Relaxed structures from a DFT study of Nb on Si's site in SiC (P63mc)

They can include metastable forms and reference structures, such as a clean host or a free molecule. Learned potentials proposed many of the starting structures, and made any amorphous part.

A periodic cell (C200NbSi199, charge +1), relaxed in r2SCAN:
400
Lattice="15.3893 0 0 -7.6947 13.3275 0 0 0 20.1545" pbc="T T T"
Si 0 0.001 -0.001
Si 3.078 0 -0.001
Si 6.155 0 -0.001
Si 9.233 0.001 -0.001
Si 12.311 0.001 -0.002
Si -1.539 2.666 -0.001
Si 1.539 2.665 -0.001
Si 4.617 2.665 -0.001
Si 7.695 2.665 -0.001
Si 10.772 2.666 -0.001
Si -3.078 5.331 -0.001
Si -0.001 5.331 -0.002
Si 3.077 5.331 -0.001
Si 6.156 5.331 -0.001
Si 9.234 5.331 -0.002
Si -4.617 7.997 -0.001
Si -1.54 7.997 -0.001
Si 1.538 7.996 -0.001
Si 4.617 7.997 -0.001
Si 7.695 7.996 -0.001
Si -6.155 10.663 -0.001
Si -3.078 10.662 -0.001
Si -0.001 10.663 -0.001
Si 3.078 10.662 -0.001
Si 6.155 10.662 -0.001
C 0 0 1.888
C 3.078 0 1.889
C 6.155 0 1.889
C 9.233 0 1.888
C 12.311 0.001 1.887
C -1.539 2.666 1.888
C 1.539 2.665 1.888
C 4.617 2.665 1.888
C 7.694 2.665 1.888
C 10.772 2.666 1.888
C -3.078 5.331 1.888
C -0.001 5.331 1.887
C 3.077 5.332 1.89
C 6.156 5.332 1.89
C 9.234 5.331 1.887
C -4.617 7.997 1.888
C -1.54 7.997 1.888
C 1.539 7.996 1.89
C 4.617 7.997 1.89
C 7.694 7.996 1.89
C -6.155 10.663 1.888
C -3.078 10.662 1.889
C -0.001 10.663 1.888
C 3.078 10.662 1.89
C 6.155 10.662 1.89
Si -0.001 1.777 2.516
Si 3.077 1.777 2.517
Si 6.156 1.777 2.517
Si 9.234 1.777 2.516
Si 12.311 1.778 2.517
Si -1.54 4.442 2.517
Si 1.537 4.442 2.515
Si 4.617 4.441 2.516
Si 7.696 4.442 2.515
Si 10.773 4.442 2.517
Si -3.078 7.108 2.516
Si -0.002 7.107 2.515
Si 3.078 7.109 2.517
Si 6.155 7.109 2.517
Si 9.235 7.107 2.515
Si -4.617 9.774 2.517
Si -1.54 9.774 2.517
Si 1.537 9.775 2.516
Si 4.617 9.773 2.517
Si 7.696 9.775 2.516
Si -6.156 12.44 2.517
Si -3.078 12.439 2.518
Si -0.001 12.44 2.517
Si 3.078 12.441 2.515
Si 6.155 12.441 2.515
C -0.001 1.778 4.413
C 3.077 1.777 4.414
C 6.156 1.777 4.414
C 9.234 1.778 4.413
C 12.311 1.778 4.413
C -1.54 4.442 4.413
C 1.536 4.441 4.411
C 4.617 4.441 4.413
C 7.697 4.441 4.411
C 10.773 4.442 4.413
C -3.078 7.107 4.413
C -0.003 7.106 4.411
C 3.078 7.109 4.42
C 6.155 7.109 4.42
C 9.236 7.106 4.411
C -4.617 9.774 4.414
C -1.539 9.774 4.414
C 1.538 9.774 4.413
C 4.617 9.773 4.42
C 7.695 9.774 4.413
C -6.156 12.44 4.414
C -3.078 12.439 4.415
C 0 12.44 4.414
C 3.078 12.443 4.411
C 6.155 12.443 4.411
Si 0 0.002 5.033
Si 3.078 0 5.036
Si 6.155 0 5.036
Si 9.233 0.002 5.033
Si 12.311 0.003 5.033
Si -1.54 2.666 5.035
Si 1.537 2.664 5.033
Si 4.617 2.664 5.035
Si 7.696 2.664 5.033
Si 10.773 2.666 5.035
Si -3.078 5.331 5.035
Si -0.003 5.33 5.033
Si 3.073 5.326 5.025
Si 6.16 5.326 5.025
Si 9.236 5.33 5.033
Si -4.615 7.996 5.033
Si -1.541 7.996 5.033
Si 1.532 7.996 5.025
Si 4.617 7.997 5.038
Si 7.701 7.996 5.025
Si -6.154 10.663 5.035
Si -3.078 10.663 5.036
Si -0.002 10.663 5.035
Si 3.075 10.669 5.025
Si 6.158 10.669 5.025
C 0 0.004 6.924
C 3.077 0 6.927
C 6.156 0 6.927
C 9.233 0.004 6.924
C 12.311 0.002 6.925
C -1.54 2.666 6.926
C 1.536 2.664 6.924
C 4.617 2.664 6.927
C 7.697 2.664 6.924
C 10.773 2.666 6.926
C -3.078 5.33 6.926
C -0.002 5.33 6.925
C 3.069 5.323 6.917
C 6.164 5.323 6.917
C 9.235 5.33 6.925
C -4.614 7.995 6.924
C -1.542 7.995 6.924
C 1.527 7.993 6.917
C 7.706 7.993 6.917
C -6.155 10.663 6.927
C -3.078 10.662 6.927
C -0.001 10.663 6.927
C 3.075 10.674 6.917
C 6.158 10.674 6.917
C 4.617 7.997 6.969
Si 1.533 6.216 7.549
Si 4.617 6.177 7.518
Si 7.7 6.216 7.549
Si 3.041 8.906 7.518
Si 6.192 8.906 7.518
Si 4.617 11.557 7.549
Si 1.539 0.889 7.555
Si 4.617 0.886 7.557
Si 7.694 0.889 7.555
Si 10.772 0.891 7.555
Si 13.851 0.891 7.555
Si 3.073 3.544 7.553
Si 6.16 3.544 7.553
Si -0.002 3.552 7.555
Si 9.235 3.552 7.555
Si 12.311 3.554 7.556
Si -1.542 6.219 7.555
Si 10.775 6.219 7.555
Si -3.078 8.885 7.555
Si -0.012 8.886 7.553
Si 9.245 8.886 7.553
Si -4.615 11.552 7.557
Si -1.541 11.552 7.557
Si 1.532 11.56 7.553
Si 7.701 11.56 7.553
C 4.617 6.064 9.408
C 2.943 8.963 9.408
C 6.29 8.963 9.408
C 1.54 0.888 9.452
C 4.617 0.885 9.453
C 7.693 0.888 9.452
C 10.772 0.891 9.453
C 13.851 0.891 9.453
C 3.066 3.53 9.452
C 6.167 3.53 9.452
C -0.002 3.552 9.453
C 9.235 3.552 9.453
C 12.311 3.554 9.453
C -1.542 6.219 9.453
C 1.536 6.218 9.45
C 7.697 6.218 9.45
C 10.775 6.219 9.453
C -3.078 8.887 9.452
C -0.027 8.888 9.452
C 9.26 8.888 9.452
C -4.614 11.552 9.453
C -1.542 11.552 9.453
C 1.523 11.573 9.452
C 4.617 11.554 9.45
C 7.71 11.573 9.452
Nb 4.617 7.997 10.003
Si 0.005 0.014 10.08
Si 3.078 0 10.077
Si 6.155 0 10.077
Si 9.228 0.014 10.08
Si 12.311 0.012 10.078
Si 1.529 2.655 10.08
Si 4.617 2.655 10.078
Si 7.704 2.655 10.08
Si 10.775 2.667 10.078
Si 13.848 2.667 10.078
Si -0.01 5.325 10.078
Si 3.044 5.286 10.084
Si 6.19 5.286 10.084
Si 9.244 5.325 10.078
Si 12.311 5.328 10.078
Si -4.603 7.994 10.08
Si -1.553 7.994 10.08
Si 1.483 7.99 10.084
Si 7.75 7.99 10.084
Si -6.147 10.668 10.078
Si -3.078 10.663 10.077
Si -0.009 10.668 10.078
Si 3.056 10.714 10.084
Si 6.177 10.714 10.084
C 0.001 0.003 11.968
C 3.078 0 11.966
C 6.155 0 11.966
C 9.232 0.003 11.968
C 12.311 0.002 11.967
C -1.54 2.666 11.967
C 1.537 2.664 11.968
C 4.617 2.664 11.966
C 7.696 2.663 11.968
C 10.773 2.666 11.967
C -3.078 5.331 11.967
C -0.002 5.33 11.967
C 3.074 5.326 11.968
C 6.159 5.326 11.968
C 9.235 5.33 11.967
C -4.614 7.996 11.968
C -1.542 7.996 11.968
C 1.533 7.996 11.968
C 4.617 7.997 12.048
C 7.7 7.996 11.968
C -6.155 10.663 11.966
C -3.078 10.662 11.966
C -0.001 10.663 11.966
C 3.075 10.668 11.968
C 6.158 10.668 11.968
Si -0.002 1.778 12.602
Si 3.077 1.775 12.599
Si 6.156 1.775 12.599
Si 9.235 1.778 12.602
Si 12.311 1.78 12.6
Si -1.542 4.441 12.6
Si 1.531 4.436 12.604
Si 4.617 4.436 12.602
Si 7.702 4.436 12.604
Si 10.775 4.441 12.6
Si -3.078 7.106 12.602
Si -0.01 7.105 12.604
Si 3.053 7.094 12.618
Si 6.181 7.094 12.618
Si 9.243 7.105 12.604
Si -4.615 9.774 12.599
Si -1.541 9.774 12.599
Si 1.533 9.777 12.602
Si 4.617 9.803 12.618
Si 7.7 9.777 12.602
Si -6.155 12.441 12.599
Si -3.078 12.439 12.598
Si -0.001 12.441 12.599
Si 3.075 12.449 12.604
Si 6.158 12.449 12.604
C -0.001 1.777 14.495
C 3.077 1.777 14.493
C 6.156 1.777 14.493
C 9.234 1.777 14.495
C 12.311 1.778 14.494
C -1.54 4.442 14.494
C 1.537 4.441 14.495
C 4.617 4.443 14.494
C 7.696 4.441 14.495
C 10.773 4.442 14.494
C -3.078 7.108 14.495
C -0.002 7.108 14.495
C 3.072 7.105 14.502
C 6.162 7.105 14.502
C 9.235 7.108 14.495
C -4.617 9.774 14.493
C -1.539 9.774 14.493
C 1.539 9.774 14.494
C 4.617 9.781 14.502
C 7.694 9.774 14.494
C -6.156 12.439 14.493
C -3.078 12.439 14.493
C 0 12.439 14.493
C 3.077 12.441 14.495
C 6.156 12.441 14.495
Si 0.001 0.001 15.119
Si 3.078 0 15.118
Si 6.155 0 15.118
Si 9.232 0.001 15.119
Si 12.311 0.002 15.12
Si -1.54 2.666 15.119
Si 1.538 2.664 15.119
Si 4.617 2.664 15.118
Si 7.695 2.664 15.119
Si 10.773 2.666 15.119
Si -3.078 5.331 15.119
Si -0.002 5.33 15.12
Si 3.076 5.326 15.123
Si 6.157 5.326 15.123
Si 9.235 5.33 15.12
Si -4.615 7.997 15.119
Si -1.541 7.997 15.119
Si 1.533 7.998 15.123
Si 4.617 7.997 15.119
Si 7.7 7.998 15.123
Si -6.154 10.663 15.118
Si -3.078 10.663 15.118
Si -0.002 10.663 15.118
Si 3.074 10.667 15.123
Si 6.159 10.667 15.123
C 0 0 17.006
C 3.078 0 17.005
C 6.155 0 17.005
C 9.233 0 17.006
C 12.311 0 17.006
C -1.539 2.666 17.006
C 1.539 2.665 17.006
C 4.617 2.666 17.006
C 7.694 2.665 17.006
C 10.772 2.666 17.006
C -3.078 5.331 17.006
C 0 5.331 17.006
C 3.078 5.33 17.008
C 6.156 5.33 17.008
C 9.233 5.331 17.006
C -4.617 7.997 17.006
C -1.539 7.997 17.006
C 1.538 7.997 17.008
C 4.617 7.997 17.005
C 7.695 7.997 17.008
C -6.156 10.662 17.006
C -3.078 10.662 17.005
C 0 10.662 17.006
C 3.077 10.663 17.008
C 6.156 10.663 17.008
Si 1.539 0.888 17.637
Si 4.617 0.888 17.636
Si 7.694 0.888 17.637
Si 10.772 0.889 17.637
Si 13.85 0.889 17.637
Si 0 3.554 17.637
Si 3.078 3.553 17.638
Si 6.155 3.553 17.638
Si 9.233 3.554 17.637
Si 12.311 3.554 17.637
Si -1.54 6.22 17.637
Si 1.538 6.219 17.638
Si 4.617 6.219 17.638
Si 7.695 6.219 17.638
Si 10.773 6.22 17.637
Si -3.078 8.886 17.637
Si -0.002 8.886 17.638
Si 3.077 8.885 17.638
Si 6.156 8.885 17.638
Si 9.235 8.886 17.638
Si -4.617 11.551 17.636
Si -1.54 11.551 17.636
Si 1.537 11.551 17.638
Si 4.617 11.552 17.638
Si 7.696 11.551 17.638
C 1.539 0.888 19.531
C 4.617 0.889 19.531
C 7.694 0.888 19.531
C 10.772 0.889 19.531
C 13.85 0.889 19.531
C 0 3.554 19.531
C 3.078 3.554 19.532
C 6.155 3.554 19.532
C 9.233 3.554 19.531
C 12.311 3.554 19.531
C -1.539 6.22 19.531
C 1.539 6.22 19.532
C 4.617 6.22 19.532
C 7.694 6.22 19.532
C 10.772 6.22 19.531
C -3.078 8.886 19.531
C 0 8.885 19.532
C 3.078 8.885 19.532
C 6.155 8.885 19.532
C 9.233 8.885 19.532
C -4.617 11.551 19.531
C -1.539 11.551 19.531
C 1.538 11.551 19.532
C 4.617 11.551 19.532
C 7.695 11.551 19.532

A periodic cell (C200NbSi199, net moment 1 μB), relaxed in r2SCAN:
400
Lattice="15.3893 0 0 -7.6947 13.3275 0 0 0 20.1545" pbc="T T T"
Si 0 0 0.001
Si 3.077 0 0
Si 6.155 0 0
Si 9.233 0.001 -0.002
Si 12.31 0.001 -0.001
Si -1.54 2.666 0.001
Si 1.539 2.666 0.001
Si 4.616 2.665 0
Si 7.695 2.666 -0.001
Si 10.772 2.666 -0.001
Si -3.079 5.331 -0.001
Si -0.001 5.332 -0.001
Si 3.077 5.332 -0.002
Si 6.156 5.331 -0.001
Si 9.233 5.331 -0.001
Si -4.617 7.996 -0.001
Si -1.539 7.996 -0.002
Si 1.539 7.997 -0.002
Si 4.617 7.997 -0.001
Si 7.694 7.996 -0.001
Si -6.156 10.663 0
Si -3.078 10.663 0
Si 3.078 10.662 -0.002
Si 6.155 10.662 -0.002
C 0.001 0 1.891
C 3.078 0 1.891
C 6.155 -0.001 1.89
C 9.234 0 1.887
C 12.311 0 1.888
C -1.54 2.666 1.889
C 1.539 2.665 1.891
C 4.616 2.665 1.891
C 7.695 2.666 1.888
C 10.772 2.666 1.889
C -3.078 5.331 1.889
C 0 5.331 1.888
C 3.078 5.332 1.887
C 6.156 5.331 1.887
C 9.234 5.331 1.889
C -4.617 7.996 1.888
C -1.539 7.996 1.887
C 1.539 7.996 1.887
C 4.617 7.997 1.887
C 7.695 7.996 1.887
C -6.156 10.663 1.891
C -3.077 10.663 1.89
C 0.001 10.661 1.885
C 3.078 10.662 1.887
C 6.155 10.662 1.886
Si -0.001 1.778 2.519
Si 3.078 1.775 2.522
Si 6.157 1.777 2.518
Si 9.234 1.777 2.518
Si 12.311 1.777 2.519
Si -1.539 4.443 2.519
Si 1.539 4.444 2.517
Si 4.617 4.444 2.516
Si 7.695 4.443 2.518
Si 10.773 4.443 2.519
Si -3.078 7.108 2.518
Si 0.001 7.108 2.517
Si 3.078 7.108 2.518
Si 6.156 7.108 2.517
Si 9.234 7.108 2.518
Si -4.617 9.772 2.517
Si -1.536 9.772 2.514
Si 1.54 9.773 2.517
Si 4.617 9.773 2.518
Si 7.693 9.773 2.515
Si -6.154 12.44 2.522
Si -3.08 12.44 2.522
Si 0.002 12.437 2.515
Si 3.078 12.438 2.517
Si 6.154 12.438 2.517
C -0.001 1.778 4.414
C 3.078 1.774 4.423
C 6.157 1.777 4.412
C 9.234 1.776 4.414
C 12.312 1.777 4.415
C -1.539 4.443 4.415
C 1.54 4.445 4.411
C 4.617 4.446 4.409
C 7.695 4.442 4.414
C 10.773 4.442 4.415
C -3.077 7.108 4.414
C 0.002 7.108 4.412
C 3.079 7.108 4.413
C 6.156 7.108 4.412
C 9.234 7.108 4.414
C -4.616 9.772 4.412
C -1.533 9.771 4.407
C 1.541 9.772 4.412
C 4.617 9.773 4.413
C 7.691 9.771 4.409
C -6.153 12.44 4.423
C -3.079 12.44 4.423
C 0.005 12.436 4.407
C 3.079 12.437 4.412
C 6.154 12.437 4.411
Si 15.383 -0.001 5.032
Si -1.54 2.666 5.039
Si 1.537 2.671 5.032
Si 4.619 2.672 5.029
Si 7.696 2.665 5.037
Si 10.773 2.665 5.038
Si -3.077 5.331 5.038
Si 0.001 5.333 5.035
Si 3.079 5.332 5.036
Si 6.156 5.332 5.035
Si 9.234 5.331 5.038
Si -4.616 7.996 5.037
Si -1.536 7.995 5.034
Si 1.54 7.996 5.036
Si 4.617 7.996 5.036
Si 7.694 7.995 5.035
Si -3.071 10.655 5.028
Si 0.004 10.66 5.034
Si 3.079 10.661 5.036
Si 6.155 10.661 5.036
Si 9.229 10.657 5.029
Si -1.529 13.325 5.028
Si 1.542 13.325 5.034
Si 4.616 13.326 5.035
Si 3.078 0 5.058
C -1.54 2.666 6.929
C 1.535 2.678 6.916
C 4.621 2.68 6.91
C 7.696 2.665 6.927
C 10.773 2.665 6.927
C -3.077 5.331 6.927
C 0 5.335 6.924
C 3.078 5.331 6.926
C 6.157 5.334 6.923
C 9.234 5.331 6.927
C -4.615 7.995 6.927
C -1.533 7.993 6.922
C 1.542 7.996 6.926
C 4.617 7.996 6.926
C 7.692 7.994 6.923
C -3.062 10.648 6.908
C 0.005 10.659 6.924
C 3.08 10.66 6.925
C 6.155 10.661 6.926
C 9.222 10.651 6.91
C -1.519 13.321 6.908
C 1.545 13.324 6.922
C 4.614 13.325 6.924
C 7.682 13.325 6.916
C -4.612 13.325 6.99
Si 1.498 0.912 7.541
Si 4.669 0.914 7.534
Si -4.613 11.492 7.534
Si 7.708 0.886 7.556
Si 10.773 0.887 7.557
Si 13.839 0.888 7.559
Si -0.006 3.564 7.559
Si 3.079 3.554 7.553
Si 6.161 3.561 7.556
Si 9.235 3.554 7.558
Si 12.309 3.555 7.559
Si -1.537 6.22 7.557
Si 1.54 6.22 7.557
Si 4.618 6.22 7.557
Si 7.695 6.22 7.556
Si 10.773 6.218 7.558
Si -3.069 8.875 7.556
Si 0.003 8.883 7.556
Si 3.079 8.884 7.557
Si 6.156 8.884 7.557
Si 9.229 8.877 7.556
Si -1.533 11.547 7.551
Si 1.543 11.549 7.556
Si 4.617 11.55 7.557
Si 7.695 11.55 7.553
C 1.341 1.002 9.407
C 4.798 0.971 9.388
C -4.599 11.354 9.387
C 7.736 0.888 9.451
C 10.771 0.89 9.452
C 13.806 0.892 9.454
C 3.079 3.55 9.451
C -0.025 3.59 9.454
C 6.172 3.579 9.451
C 9.236 3.556 9.453
C 12.305 3.558 9.454
C -1.541 6.22 9.452
C 1.54 6.22 9.454
C 4.618 6.221 9.453
C 7.696 6.219 9.452
C 10.772 6.216 9.453
C -3.057 8.85 9.451
C 0.005 8.881 9.453
C 3.08 8.884 9.453
C 6.155 8.884 9.453
C 9.22 8.858 9.451
C -1.532 11.546 9.451
C 1.545 11.548 9.453
C 4.616 11.549 9.454
C 7.698 11.551 9.451
Nb 3.045 0.021 9.928
Si 6.21 0.001 10.081
Si 15.325 0.002 10.085
Si 1.505 2.719 10.085
Si 4.643 2.691 10.078
Si 7.702 2.667 10.075
Si 10.771 2.666 10.077
Si 13.839 2.672 10.078
Si -3.079 5.332 10.077
Si -0.008 5.348 10.081
Si 3.079 5.334 10.078
Si 6.161 5.341 10.079
Si 9.234 5.331 10.076
Si -1.529 7.985 10.079
Si 1.543 7.996 10.078
Si 4.616 7.997 10.077
Si 7.689 7.987 10.078
Si 10.774 7.99 10.075
Si -3.053 10.615 10.08
Si 9.225 10.627 10.078
Si 0.007 10.658 10.076
Si 3.08 10.659 10.078
Si 6.154 10.659 10.078
Si 1.554 13.325 10.079
Si 4.598 13.326 10.081
C 6.159 -0.001 11.968
C 15.378 -0.001 11.973
C 1.534 2.676 11.972
C 4.62 2.669 11.966
C 7.695 2.666 11.965
C 10.771 2.666 11.966
C 13.847 2.667 11.967
C -3.079 5.332 11.966
C -0.002 5.337 11.97
C 3.078 5.332 11.968
C 6.156 5.334 11.968
C 9.233 5.331 11.966
C -4.617 7.997 11.965
C -1.537 7.997 11.969
C 1.54 7.997 11.968
C 4.617 7.997 11.967
C 7.692 7.995 11.968
C -3.076 10.66 11.968
C 0.001 10.661 11.967
C 3.078 10.661 11.968
C 6.155 10.662 11.968
C 9.232 10.658 11.966
C 1.54 13.326 11.969
C 4.611 13.326 11.97
C 3.062 0.01 12.051
Si -0.004 1.779 12.601
Si 3.078 1.787 12.611
Si 6.156 1.777 12.597
Si 9.233 1.776 12.597
Si 12.309 1.777 12.598
Si -1.54 4.445 12.598
Si 1.536 4.45 12.603
Si 4.618 4.445 12.599
Si 7.694 4.443 12.597
Si 10.772 4.443 12.596
Si -3.078 7.109 12.597
Si 0 7.111 12.602
Si 3.078 7.109 12.598
Si 6.155 7.109 12.6
Si 9.233 7.108 12.596
Si -4.617 9.774 12.597
Si -1.537 9.773 12.6
Si 1.539 9.773 12.598
Si 4.616 9.773 12.598
Si 7.693 9.771 12.599
Si -6.164 12.435 12.61
Si -3.082 12.442 12.599
Si 0.001 12.438 12.601
Si 3.076 12.438 12.602
Si 6.148 12.438 12.604
C -0.001 1.778 14.496
C 3.074 1.792 14.508
C 6.153 1.778 14.494
C 9.232 1.777 14.493
C 12.31 1.778 14.494
C -1.54 4.444 14.494
C 1.536 4.448 14.497
C 4.616 4.445 14.494
C 7.694 4.443 14.493
C 10.772 4.443 14.492
C -3.079 7.109 14.493
C -0.001 7.11 14.496
C 3.077 7.109 14.494
C 6.155 7.109 14.495
C 9.233 7.109 14.492
C -4.619 9.776 14.494
C -1.539 9.774 14.495
C 1.538 9.774 14.494
C 4.615 9.774 14.494
C 7.692 9.773 14.494
C -6.17 12.435 14.507
C -3.076 12.438 14.498
C 0 12.439 14.495
C 3.076 12.439 14.496
C 6.15 12.439 14.497
Si 3.073 0.003 15.112
Si 6.154 0.001 15.118
Si 9.232 0.001 15.117
Si 12.308 0.001 15.118
Si 15.383 0 15.122
Si -1.541 2.667 15.117
Si 1.536 2.671 15.123
Si 4.615 2.67 15.121
Si 7.693 2.666 15.116
Si 10.771 2.666 15.116
Si -3.079 5.332 15.116
Si -0.002 5.334 15.118
Si 3.077 5.333 15.118
Si 6.155 5.332 15.117
Si 9.233 5.332 15.115
Si -4.618 7.998 15.116
Si -1.54 7.998 15.117
Si 1.538 7.998 15.117
Si 4.616 7.997 15.117
Si 7.694 7.997 15.116
Si -3.079 10.663 15.118
Si -0.001 10.663 15.117
Si 3.077 10.662 15.117
Si 6.154 10.662 15.118
Si 9.23 10.662 15.121
C 3.076 0.001 17.005
C 6.155 0.001 17.007
C 9.232 0.001 17.006
C 12.31 0.001 17.007
C 15.386 0.002 17.011
C -1.541 2.667 17.007
C 1.536 2.668 17.011
C 4.617 2.667 17.01
C 7.694 2.666 17.006
C 10.771 2.666 17.005
C -3.079 5.332 17.005
C -0.002 5.332 17.007
C 3.077 5.332 17.007
C 6.155 5.331 17.006
C 9.233 5.332 17.005
C -4.618 7.997 17.006
C -1.54 7.997 17.006
C 1.538 7.997 17.006
C 4.616 7.997 17.006
C 7.694 7.997 17.006
C -3.079 10.662 17.007
C -0.001 10.663 17.006
C 3.077 10.662 17.006
C 6.155 10.662 17.007
C 9.232 10.661 17.009
Si 1.537 0.89 17.637
Si 4.615 0.889 17.636
Si 7.693 0.889 17.636
Si 10.771 0.89 17.636
Si 13.848 0.89 17.639
Si -0.002 3.555 17.639
Si 3.077 3.555 17.637
Si 6.155 3.555 17.637
Si 9.233 3.555 17.635
Si 12.31 3.555 17.636
Si -1.541 6.22 17.636
Si 1.538 6.22 17.636
Si 4.616 6.22 17.636
Si 7.694 6.22 17.635
Si 10.772 6.22 17.635
Si -3.079 8.886 17.636
Si -0.001 8.885 17.635
Si 3.077 8.885 17.636
Si 6.155 8.885 17.636
Si 9.233 8.885 17.637
Si -4.618 11.552 17.636
Si -1.54 11.551 17.636
Si 1.538 11.551 17.635
Si 4.616 11.551 17.636
Si 7.694 11.551 17.637
C 1.538 0.889 19.533
C 4.616 0.889 19.532
C 7.694 0.889 19.532
C 10.772 0.89 19.531
C 13.849 0.889 19.534
C -0.001 3.554 19.534
C 3.077 3.554 19.533
C 6.155 3.554 19.533
C 9.233 3.554 19.531
C 12.31 3.555 19.531
C -1.54 6.22 19.531
C 1.538 6.22 19.531
C 4.617 6.22 19.531
C 7.695 6.22 19.53
C 10.772 6.22 19.531
C -3.079 8.886 19.532
C 0 8.885 19.53
C 3.078 8.885 19.531
C 6.155 8.885 19.531
C 9.233 8.885 19.533
C -4.617 11.551 19.532
C -1.539 11.551 19.531
C 1.539 11.551 19.53
C 4.616 11.551 19.531
C 7.694 11.551 19.533
Si 0 10.662 20.152
